{"formula": "monoclinic RbOH", "sg": "P21/m", "xc": "DFT (r2SCAN)", "volume [Å³ per atom]": 17}
{"formula": "tetragonal ZrCs4Te4", "sg": "P42/nmc", "xc": "r²SCAN+rVV10", "electrons per atom (filled shells, Cs 5p)": 6.0, "band centre from the valence band top (filled shells, Cs 5p) [eV]": -8.23, "electrons per atom (filled shells, Zr 4d)": 2.9, "electrons per atom (filled shells, Te 5s)": 1.8, "band centre from the valence band top (filled shells, Te 5s) [eV]": -9.53, "electrons per atom (filled shells, Te 5p)": 4.9}
{"formula": "orthorhombic IrNiSi", "sg": "Pnma", "xc": "DFT (r2SCAN)", "mean Bader charge (Ni) [e]": 0.08, "mean Bader charge (Ir) [e]": -1.40, "mean Bader charge (Si) [e]": 1.32}
{"formula": "triclinic C8H8O3", "sg": "P-1", "xc": "r²SCAN+rVV10", "nearest neighbours (H–O) [Å]": 0.99, "nearest neighbours (C–H) [Å]": 1.08, "nearest neighbours (C–O) [Å]": 1.26, "nearest neighbours (C–C) [Å]": 1.38}
{"formula": "BaSrPt2Ga4", "sg": "Amm2", "xc": "DFT (r2SCAN)", "electrons per atom (filled shells, Ba 5p)": 5.9, "band centre from the Fermi level (filled shells, Ba 5p) [eV]": -13.74, "electrons per atom (filled shells, Pt 5d)": 9.0, "band centre from the Fermi level (filled shells, Pt 5d) [eV]": -3.65, "electrons per atom (filled shells, Ga 4s)": 1.3, "band centre from the Fermi level (filled shells, Ga 4s) [eV]": -6.28}
{"formula": "SrPdIn3", "sg": "Pnma", "xc": "DFT (r2SCAN)", "plasma frequency [eV]": 3.39, "rms Fermi velocity [×10⁵ m/s]": 5.44, "resistivity times mean free path [×10⁻¹⁶ Ω m²]": 25.4, "lowest plasma frequency [eV]": 2.39, "highest plasma frequency [eV]": 4.48, "resistivity times mean free path along best axis [×10⁻¹⁶ Ω m²]": 15.4}
{"formula": "C11H10Br2N4", "sg": "C2/c", "xc": "r²SCAN+rVV10", "electrons per atom (filled shells, C 2p)": 2.7, "band centre from the valence band top (filled shells, C 2p) [eV]": -5.73, "electrons per atom (filled shells, H 1s)": 0.7, "band centre from the valence band top (filled shells, H 1s) [eV]": -6.61, "electrons per atom (filled shells, N 2p)": 3.6, "band centre from the valence band top (filled shells, N 2p) [eV]": -4.69}
{"formula": "Sm3Re2O9", "sg": "P-1", "xc": "DFT (r2SCAN)", "electrons per atom (filled shells, Sm 5d)": 1.1, "band centre from the valence band top (filled shells, Sm 5d) [eV]": -4.95, "electrons per atom (filled shells, Re 5d)": 4.5, "band centre from the valence band top (filled shells, Re 5d) [eV]": -5.27, "electrons per atom (filled shells, O 2p)": 4.9, "band centre from the valence band top (filled shells, O 2p) [eV]": -4.39}
{"formula": "Y6C2NS3", "sg": "C2/m", "xc": "DFT (r2SCAN)", "interband ε2 (0.5 eV)": 1.0, "interband ε2 (0.75 eV)": 0.27, "interband ε2 (1 eV)": 0.13, "interband ε2 (1.25 eV)": 0.14, "interband ε2 (1.5 eV)": 0.71, "interband ε2 (2 eV)": 5.0}
{"formula": "cubic Sn2Ca6ON", "sg": "Fm-3m", "xc": "DFT (r2SCAN)", "absorption of a small sphere in water (400 to 700 nm) [μm²/μm³]": 8.1, "absorption of a small sphere in water (700 to 1350 nm) [μm²/μm³]": 10}
{"formula": "rhombohedral EuNa3F6", "sg": "R-3", "xc": "r²SCAN shifted to the HSE06 gap", "refractive index at 589 nm (across c)": 1.34, "refractive index at 589 nm (along c)": 1.37}
{"formula": "tetragonal Pt8V", "sg": "I4/mmm", "xc": "DFT (r2SCAN)", "bulk modulus [GPa]": 273}
{"formula": "monoclinic FeAgCl3", "sg": "C2/m", "xc": "r²SCAN+U+rVV10", "electron mass (at 22° from [101]) [m_e]": 1.3, "electron mass (along b) [m_e]": 3.2}
{"formula": "monoclinic NpK2Br2Cl4", "sg": "C2/m", "xc": "r²SCAN+rVV10", "sizes of spin moments (with spin-orbit coupling, Np) [μB]": 2.72, "net spin moment (with spin-orbit coupling) [μB per formula unit]": 2.88}
{"formula": "orthorhombic PtNiY2", "sg": "Amm2", "xc": "DFT (r2SCAN)", "interband ε2 (3 eV)": 9.9, "interband ε2 (5 eV)": 6.7}
{"formula": "tetragonal Ac2SrH4S2", "sg": "I4/mmm", "xc": "DFT (r2SCAN)", "mean electron effective mass [electron masses]": 1.00}
{"formula": "ScGa", "sg": "P4/mmm", "xc": "DFT (r2SCAN)", "reflectance (450 nm) [%]": 54, "reflectance (550 nm) [%]": 48, "reflectance (633 nm) [%]": 47, "reflectance (650 nm) [%]": 47}
{"formula": "tetragonal Sn3GaNi4La2", "sg": "P-4m2", "xc": "DFT (r2SCAN)", "quadrupole coupling size (Ga) [MHz]": 16.1, "highest NQR line (Ga) [MHz]": 8.05}
{"formula": "tetragonal Ag3Pd12Mg", "sg": "P4/mmm", "xc": "DFT (r2SCAN)", "unscreened plasma energy of free electrons [eV]": 5.67, "least unscreened plasma energy over polarisations [eV]": 5.60, "lowest plasmon [eV]": 7.23, "plasmonic quality −ε1/ε2 at 633 nm": 0.61, "sunlight absorbed by an opaque piece [%]": 30, "daylight through a 10 nm film [%]": 26}
{"formula": "Ce2PdIn8", "sg": "P4/mmm", "xc": "DFT (r2SCAN)", "field gradient Vzz (Pd) [×10²¹ V/m²]": -1.91, "field gradient's asymmetry (Pd)": 0.00, "quadrupole coupling size (Pd) [MHz]": 30.6, "highest NQR line (Pd) [MHz]": 9.17}
{"formula": "monoclinic Li6Ge2O7", "sg": "P21/c", "xc": "DFT (r2SCAN)", "electrons per atom (filled shells, Ge 4s)": 0.5, "band centre from the valence band top (filled shells, Ge 4s) [eV]": -6.23, "electrons per atom (filled shells, Ge 4p)": 1.0, "band centre from the valence band top (filled shells, Ge 4p) [eV]": -3.32, "electrons per atom (filled shells, O 2p)": 5.2, "band centre from the valence band top (filled shells, O 2p) [eV]": -1.63}
{"formula": "tetragonal PdPr2BaO5", "sg": "P4/mbm", "xc": "DFT (r2SCAN)", "mean Bader charge (Ba) [e]": 1.55, "mean Bader charge (Pr) [e]": 2.15, "mean Bader charge (Pd) [e]": 0.73, "mean Bader charge (O) [e]": -1.32}
{"formula": "rhombohedral Cd2KAtO6", "sg": "R3", "xc": "r²SCAN + SOC", "r2SCAN gap with the coupling [eV]": 0.79}
{"formula": "InSn4", "sg": "Immm", "xc": "DFT (r2SCAN)", "reflectance (450 nm) [%]": 86, "reflectance (550 nm) [%]": 85, "reflectance (633 nm) [%]": 83, "reflectance (650 nm) [%]": 82}